Computed values

Mn₂ZrS₄ (manganese zirconium sulfide) (P4₁22) by r2SCAN -> r.m.s. amplitude of thermal vibration of Mn along the c-axis at T = 298 K 0.112 Å, 298 K rms displacement ⟨u_⊥c²⟩^(1/2) of manganese atoms 0.111 Å, r.m.s. amplitude of thermal vibration of Zr along the c-axis at T = 298 K 0.106 Å, 298 K rms displacement ⟨u_⊥c²⟩^(1/2) of zirconium atoms 0.104 Å, r.m.s. amplitude of thermal vibration of S along the c-axis at T = 298 K 0.100 Å, 298 K rms displacement ⟨u_⊥c²⟩^(1/2) of sulfur atoms 0.100 Å
Rb3PO4 (Pnma) by r2SCAN -> RMS atomic displacement (Rb, a axis, 298 K) 0.133 Å, root-mean-square displacement of rubidium atoms along b at 298 K 0.133 Å, r.m.s. amplitude of thermal vibration of Rb along the c-axis at T = 298 K 0.138 Å, RMS atomic displacement (P, a axis, 298 K) 0.100 Å, root-mean-square displacement of phosphorus atoms along b at 298 K 0.097 Å, r.m.s. amplitude of thermal vibration of P along the c-axis at T = 298 K 0.100 Å
Ca₂YAgSe₄ (calcium yttrium silver selenide) (P2/m) by r2SCAN+rVV10 -> RMS atomic displacement (Ag, a axis, 298 K) 0.223 Å, root-mean-square displacement of silver atoms along b at 298 K 0.200 Å, r.m.s. amplitude of thermal vibration of Ag along the c-axis at T = 298 K 0.222 Å, RMS atomic displacement (Ca, a axis, 298 K) 0.106 Å, root-mean-square displacement of calcium atoms along b at 298 K 0.098 Å, r.m.s. amplitude of thermal vibration of Ca along the c-axis at T = 298 K 0.102 Å
BiTiRuO₆ (bismuth titanium ruthenium oxide) (P312) by r2SCAN -> r.m.s. amplitude of thermal vibration of O along the c-axis at T = 298 K 0.090 Å, 298 K rms displacement ⟨u_⊥c²⟩^(1/2) of oxygen atoms 0.084 Å
Cr2F7 (Imma) by r2SCAN+U -> RMS atomic displacement (Cr, a axis, 298 K) 0.077 Å, root-mean-square displacement of chromium atoms along b at 298 K 0.083 Å, r.m.s. amplitude of thermal vibration of Cr along the c-axis at T = 298 K 0.118 Å, RMS atomic displacement (F, a axis, 298 K) 0.126 Å, root-mean-square displacement of fluorine atoms along b at 298 K 0.136 Å, r.m.s. amplitude of thermal vibration of F along the c-axis at T = 298 K 0.143 Å
Mn₂TiS₄ (manganese titanium sulfide) (C2/m) by r2SCAN -> RMS atomic displacement (Mn, a axis, 298 K) 0.104 Å, root-mean-square displacement of manganese atoms along b at 298 K 0.112 Å, r.m.s. amplitude of thermal vibration of Mn along the c-axis at T = 298 K 0.098 Å, RMS atomic displacement (Ti, a axis, 298 K) 0.094 Å, root-mean-square displacement of titanium atoms along b at 298 K 0.097 Å, r.m.s. amplitude of thermal vibration of Ti along the c-axis at T = 298 K 0.094 Å
TaOI₂ (C2/m) by r2SCAN+rVV10 -> RMS atomic displacement (Ta, a axis, 298 K) 0.099 Å, root-mean-square displacement of tantalum atoms along b at 298 K 0.059 Å, r.m.s. amplitude of thermal vibration of Ta along the c-axis at T = 298 K 0.083 Å, RMS atomic displacement (O, a axis, 298 K) 0.123 Å, root-mean-square displacement of oxygen atoms along b at 298 K 0.061 Å, r.m.s. amplitude of thermal vibration of O along the c-axis at T = 298 K 0.106 Å
Cs2MgCl4 (Pnma) by r2SCAN+rVV10 -> RMS atomic displacement (Cs, a axis, 298 K) 0.164 Å, root-mean-square displacement of cesium atoms along b at 298 K 0.192 Å, r.m.s. amplitude of thermal vibration of Cs along the c-axis at T = 298 K 0.224 Å, RMS atomic displacement (Mg, a axis, 298 K) 0.148 Å, root-mean-square displacement of magnesium atoms along b at 298 K 0.157 Å, r.m.s. amplitude of thermal vibration of Mg along the c-axis at T = 298 K 0.153 Å
aurivilliusite (Hg₂OI) by r2SCAN+rVV10 -> RMS atomic displacement (Hg, a axis, 298 K) 0.128 Å, root-mean-square displacement of mercury atoms along b at 298 K 0.153 Å, r.m.s. amplitude of thermal vibration of Hg along the c-axis at T = 298 K 0.174 Å, RMS atomic displacement (O, a axis, 298 K) 0.116 Å, root-mean-square displacement of oxygen atoms along b at 298 K 0.128 Å, r.m.s. amplitude of thermal vibration of O along the c-axis at T = 298 K 0.154 Å
ScPtAl intermetallic (Pnma) by r2SCAN -> RMS atomic displacement (Sc, a axis, 298 K) 0.085 Å, root-mean-square displacement of scandium atoms along b at 298 K 0.084 Å, r.m.s. amplitude of thermal vibration of Sc along the c-axis at T = 298 K 0.087 Å, RMS atomic displacement (Pt, a axis, 298 K) 0.090 Å, root-mean-square displacement of platinum atoms along b at 298 K 0.071 Å, r.m.s. amplitude of thermal vibration of Pt along the c-axis at T = 298 K 0.079 Å
Y2Cr2C3 (C2/m) by r2SCAN -> RMS atomic displacement (Y, a axis, 298 K) 0.072 Å, root-mean-square displacement of yttrium atoms along b at 298 K 0.066 Å, r.m.s. amplitude of thermal vibration of Y along the c-axis at T = 298 K 0.062 Å, RMS atomic displacement (Cr, a axis, 298 K) 0.054 Å, root-mean-square displacement of chromium atoms along b at 298 K 0.065 Å, r.m.s. amplitude of thermal vibration of Cr along the c-axis at T = 298 K 0.061 Å
SrLaAgSe₃ (strontium lanthanum silver selenide) (Pnma) by r2SCAN+rVV10 -> RMS atomic displacement (Ag, a axis, 298 K) 0.116 Å, root-mean-square displacement of silver atoms along b at 298 K 0.124 Å, r.m.s. amplitude of thermal vibration of Ag along the c-axis at T = 298 K 0.129 Å, RMS atomic displacement (Sr, a axis, 298 K) 0.136 Å, root-mean-square displacement of strontium atoms along b at 298 K 0.100 Å, r.m.s. amplitude of thermal vibration of Sr along the c-axis at T = 298 K 0.108 Å
Ge₂O₃F₂ (P-1) by r2SCAN -> RMS atomic displacement (Ge, a axis, 298 K) 0.058 Å, root-mean-square displacement of germanium atoms along b at 298 K 0.054 Å, r.m.s. amplitude of thermal vibration of Ge along the c-axis at T = 298 K 0.059 Å, RMS atomic displacement (O, a axis, 298 K) 0.068 Å, root-mean-square displacement of oxygen atoms along b at 298 K 0.066 Å, r.m.s. amplitude of thermal vibration of O along the c-axis at T = 298 K 0.068 Å
kosnarite (potassium zirconium phosphate) by r2SCAN -> r.m.s. amplitude of thermal vibration of O along the c-axis at T = 298 K 0.119 Å, 298 K rms displacement ⟨u_⊥c²⟩^(1/2) of oxygen atoms 0.121 Å
ZnH₂Cl₂ (P4₂/mmc) by r2SCAN+rVV10 (remark: At 298 K the displacement of H is too large for harmonic theory to hold) -> r.m.s. amplitude of thermal vibration of Zn along the c-axis at T = 298 K 0.232 Å, 298 K rms displacement ⟨u_⊥c²⟩^(1/2) of zinc atoms 0.145 Å, r.m.s. amplitude of thermal vibration of H along the c-axis at T = 298 K 0.411 Å, 298 K rms displacement ⟨u_⊥c²⟩^(1/2) of hydrogen atoms 0.403 Å, r.m.s. amplitude of thermal vibration of Cl along the c-axis at T = 298 K 0.223 Å, 298 K rms displacement ⟨u_⊥c²⟩^(1/2) of chlorine atoms 0.161 Å
ZnMnTi₂O₆ (zinc manganese titanium oxide) (R3) by r2SCAN+U -> r.m.s. amplitude of thermal vibration of Zn along the c-axis at T = 298 K 0.089 Å, 298 K rms displacement ⟨u_⊥c²⟩^(1/2) of zinc atoms 0.079 Å, r.m.s. amplitude of thermal vibration of Mn along the c-axis at T = 298 K 0.078 Å, 298 K rms displacement ⟨u_⊥c²⟩^(1/2) of manganese atoms 0.075 Å, r.m.s. amplitude of thermal vibration of Ti along the c-axis at T = 298 K 0.069 Å, 298 K rms displacement ⟨u_⊥c²⟩^(1/2) of titanium atoms 0.065 Å
Ba₂PaO₄ (barium protactinium oxide) (Pbam) by r2SCAN -> RMS atomic displacement (Ba, a axis, 298 K) 0.081 Å, root-mean-square displacement of barium atoms along b at 298 K 0.091 Å, r.m.s. amplitude of thermal vibration of Ba along the c-axis at T = 298 K 0.081 Å, RMS atomic displacement (Pa, a axis, 298 K) 0.082 Å, root-mean-square displacement of protactinium atoms along b at 298 K 0.071 Å, r.m.s. amplitude of thermal vibration of Pa along the c-axis at T = 298 K 0.055 Å
PbGaO(BO₃) (Pnma) by r2SCAN -> RMS atomic displacement (B, a axis, 298 K) 0.085 Å, root-mean-square displacement of boron atoms along b at 298 K 0.069 Å, r.m.s. amplitude of thermal vibration of B along the c-axis at T = 298 K 0.080 Å, RMS atomic displacement (O, a axis, 298 K) 0.102 Å, root-mean-square displacement of oxygen atoms along b at 298 K 0.071 Å, r.m.s. amplitude of thermal vibration of O along the c-axis at T = 298 K 0.088 Å
Zn₂AlO₂N (Cmc2₁) by r2SCAN -> RMS atomic displacement (O, a axis, 298 K) 0.070 Å, root-mean-square displacement of oxygen atoms along b at 298 K 0.073 Å, r.m.s. amplitude of thermal vibration of O along the c-axis at T = 298 K 0.078 Å, RMS atomic displacement (N, a axis, 298 K) 0.076 Å, root-mean-square displacement of nitrogen atoms along b at 298 K 0.068 Å, r.m.s. amplitude of thermal vibration of N along the c-axis at T = 298 K 0.068 Å
U(PO4)Cl (Cmcm) by r2SCAN+U -> RMS atomic displacement (O, a axis, 298 K) 0.106 Å, root-mean-square displacement of oxygen atoms along b at 298 K 0.094 Å, r.m.s. amplitude of thermal vibration of O along the c-axis at T = 298 K 0.114 Å, RMS atomic displacement (Cl, a axis, 298 K) 0.100 Å, root-mean-square displacement of chlorine atoms along b at 298 K 0.100 Å, r.m.s. amplitude of thermal vibration of Cl along the c-axis at T = 298 K 0.185 Å
Ba₂Cu₂SeSF₂ (P4mm) by r2SCAN -> r.m.s. amplitude of thermal vibration of S along the c-axis at T = 298 K 0.114 Å, 298 K rms displacement ⟨u_⊥c²⟩^(1/2) of sulfur atoms 0.110 Å, r.m.s. amplitude of thermal vibration of F along the c-axis at T = 298 K 0.115 Å, 298 K rms displacement ⟨u_⊥c²⟩^(1/2) of fluorine atoms 0.106 Å
KGdTe₄ (potassium gadolinium telluride) (P4/nbm) by r2SCAN+rVV10 -> r.m.s. amplitude of thermal vibration of K along the c-axis at T = 298 K 0.138 Å, 298 K rms displacement ⟨u_⊥c²⟩^(1/2) of potassium atoms 0.163 Å, r.m.s. amplitude of thermal vibration of Gd along the c-axis at T = 298 K 0.131 Å, 298 K rms displacement ⟨u_⊥c²⟩^(1/2) of gadolinium atoms 0.098 Å, r.m.s. amplitude of thermal vibration of Te along the c-axis at T = 298 K 0.137 Å, 298 K rms displacement ⟨u_⊥c²⟩^(1/2) of tellurium atoms 0.109 Å
Sr3AgF7 (Cmcm) by r2SCAN -> RMS atomic displacement (Ag, a axis, 298 K) 0.168 Å, root-mean-square displacement of silver atoms along b at 298 K 0.146 Å, r.m.s. amplitude of thermal vibration of Ag along the c-axis at T = 298 K 0.212 Å, RMS atomic displacement (Sr, a axis, 298 K) 0.096 Å, root-mean-square displacement of strontium atoms along b at 298 K 0.112 Å, r.m.s. amplitude of thermal vibration of Sr along the c-axis at T = 298 K 0.092 Å
Sr₇Os₄O₁₉ (strontium osmium oxide) (C2/m) by r2SCAN -> RMS atomic displacement (O, a axis, 298 K) 0.097 Å, root-mean-square displacement of oxygen atoms along b at 298 K 0.109 Å, r.m.s. amplitude of thermal vibration of O along the c-axis at T = 298 K 0.099 Å
Mg3Al14O24 (Cm) by r2SCAN -> RMS atomic displacement (Mg, a axis, 298 K) 0.066 Å, root-mean-square displacement of magnesium atoms along b at 298 K 0.063 Å, r.m.s. amplitude of thermal vibration of Mg along the c-axis at T = 298 K 0.065 Å, RMS atomic displacement (Al, a axis, 298 K) 0.059 Å, root-mean-square displacement of aluminum atoms along b at 298 K 0.056 Å, r.m.s. amplitude of thermal vibration of Al along the c-axis at T = 298 K 0.059 Å
ZnP₂S₆ (C2/c) by r2SCAN -> RMS atomic displacement (S, a axis, 298 K) 0.112 Å, root-mean-square displacement of sulfur atoms along b at 298 K 0.122 Å, r.m.s. amplitude of thermal vibration of S along the c-axis at T = 298 K 0.120 Å
Cs2CuF4 (Cmce) by r2SCAN -> RMS atomic displacement (Cs, a axis, 298 K) 0.124 Å, root-mean-square displacement of cesium atoms along b at 298 K 0.138 Å, r.m.s. amplitude of thermal vibration of Cs along the c-axis at T = 298 K 0.138 Å, RMS atomic displacement (Cu, a axis, 298 K) 0.110 Å, root-mean-square displacement of copper atoms along b at 298 K 0.125 Å, r.m.s. amplitude of thermal vibration of Cu along the c-axis at T = 298 K 0.125 Å
CsErZnSe₃ (cesium erbium zinc selenide) (Cmcm) by r2SCAN+rVV10 -> RMS atomic displacement (Cs, a axis, 298 K) 0.131 Å, root-mean-square displacement of cesium atoms along b at 298 K 0.128 Å, r.m.s. amplitude of thermal vibration of Cs along the c-axis at T = 298 K 0.174 Å, RMS atomic displacement (Er, a axis, 298 K) 0.090 Å, root-mean-square displacement of erbium atoms along b at 298 K 0.119 Å, r.m.s. amplitude of thermal vibration of Er along the c-axis at T = 298 K 0.090 Å
CsAgBr₂ (cesium silver bromide) (P4/nmm) by r2SCAN+rVV10 -> r.m.s. amplitude of thermal vibration of Cs along the c-axis at T = 298 K 0.165 Å, 298 K rms displacement ⟨u_⊥c²⟩^(1/2) of cesium atoms 0.200 Å, r.m.s. amplitude of thermal vibration of Ag along the c-axis at T = 298 K 0.166 Å, 298 K rms displacement ⟨u_⊥c²⟩^(1/2) of silver atoms 0.206 Å, r.m.s. amplitude of thermal vibration of Br along the c-axis at T = 298 K 0.193 Å, 298 K rms displacement ⟨u_⊥c²⟩^(1/2) of bromine atoms 0.206 Å
BaZnCl₄ (barium zinc chloride) (Pnna) by r2SCAN+rVV10 -> RMS atomic displacement (Cl, a axis, 298 K) 0.151 Å, root-mean-square displacement of chlorine atoms along b at 298 K 0.182 Å, r.m.s. amplitude of thermal vibration of Cl along the c-axis at T = 298 K 0.170 Å
Sr3Ce2PaN6 (C2/m) by r2SCAN -> RMS atomic displacement (Sr, a axis, 298 K) 0.084 Å, root-mean-square displacement of strontium atoms along b at 298 K 0.082 Å, r.m.s. amplitude of thermal vibration of Sr along the c-axis at T = 298 K 0.077 Å, RMS atomic displacement (Ce, a axis, 298 K) 0.063 Å, root-mean-square displacement of cerium atoms along b at 298 K 0.062 Å, r.m.s. amplitude of thermal vibration of Ce along the c-axis at T = 298 K 0.073 Å
SrLaCuTe₂Se (Cmcm) by r2SCAN+rVV10 -> RMS atomic displacement (Se, a axis, 298 K) 0.099 Å, root-mean-square displacement of selenium atoms along b at 298 K 0.100 Å, r.m.s. amplitude of thermal vibration of Se along the c-axis at T = 298 K 0.089 Å